Simulation summary

At the r²SCAN level, Cu1 Ga1 Mg2 S4 [I-42m, #121] shows a net magnetic moment μ of 0.00 μB/atom.
According to r²SCAN, Ba1 C1 Mn1 [P4/nmm, #129] has a magnetization μ_0M (r2SCAN) of 0.00 T.